ordered Ba0.5Ca0.5H2 (Pnma, No. 62)
functional: G₀W₀@r2SCAN (with r2SCAN's spin-orbit coupling added)
calculated direct bandgap Eg,dir (G0W0 with SOC): 3.94 eV
calculated direct QP gap minus fundamental QP gap (G_0W_0, SOC included): 0.53 eV

Mg2CdB30C6N24 (P-3)
functional: r2SCAN
average volume per atom: 9.5 A^3/atom

Ga7InZnMg3Te16(112) surface (P-4, No. 81)
functional: r2SCAN
specific surface energy: 0.39 J/m^2

hafnium platinum tin germanide Hf2Pt2SnGe (P-4m2, No. 115)
functional: the study of doping limits (r2SCAN+rVV10, against HSE06's band edges)
p-type pinning level E_pin − E_VBM: -0.73 eV
n-type doping limit below the CBM: -0.15 eV